Calculated properties

Q: What does PET-MAD-S 1.6 (machine-learned potential) give for RuMoN₂ (#166)?
A: The average volume per atom is 10 Å3/atom.

Q: What does MACE-MPA-0 (machine-learned potential) give for H₃Cu₂O₃Cl (#166) ((101̄0) biaxial strain, ε = +0.8%)?
A: The strain energy is 0.266 meV/atom and the mean biaxial stress (tension positive) is 0.505 GPa.

Q: What does GGA-PBE give for Sr2HfRuO6 (P4/mmm)?
A: The magnetic moment is 0.0 μB/atom.

Task: estimate the PET-MAD-S 1.6 (machine-learned potential) result for Sr2HfTiO6 (P4/mmm) (P4/mmm order with 67% unlike pairs).
Answer: configurational energy (Fm3̄m ordering taken as zero) 10.52 meV/atom

Q: What does GGA-PBEsol give for WMo₂Al (#40) (uniaxially strained by +1.2% along [001])?
A: The D(E) averaged from about 0.2 eV below to about 0.2 eV above E_F is 0.441 states/eV per atom, the strain energy is 2.078 meV/atom and the stress along the uniaxial loading direction (positive for tension) is 3.706 GPa.

Task: estimate the HSE result for HfSiO₄ (#44) (7.5 GPa).
Answer: calculated E_g 6.2 eV
In the lab, HfSiO4 (amorphous) at ambient pressure shows a band gap of 6.0 eV.

Task: estimate the GGA-PBEsol result for ordered InP₀.₅Sb₀.₅ (#160).
Answer: average volume per atom 30 Å3/atom

Task: estimate the GGA-PBE result for Ni₂In₂Bi (#156).
Answer: a-axis lattice constant 4.428 Å, cell length c 11.83 Å, ρ_calc 9.192 g/cm3 and mean NN distance 2.692 Å

Task: estimate the rigid-ion Morse (force field) result for ordered Sn₀.₅Ge₀.₂₅Si₀.₂₅O₂ (#65).
Answer: minimum optical phonon frequency ω_min at the Γ point (imaginary modes negative) 54.20 cm-1

Q: What does SevenNet-0 (machine-learned potential) give for MnFePtCo₅ (#47) (uniaxially strained by -1.2% along [001])?
A: The average volume per atom is 12 Å3/atom.

Task: estimate the HSE06@PBE result for K₄ZnBiAs (#160) ((101̄0) biaxial strain, ε = +1%).
Answer: calculated E_g^dir 0.935 eV

Task: estimate the GGA-PBE result for AsTe (Fm-3m) (+0.8% uniaxial strain along [111]).
Answer: strain energy 0.032 meV/atom and stress along the uniaxial loading direction (positive for tension) 0.218 GPa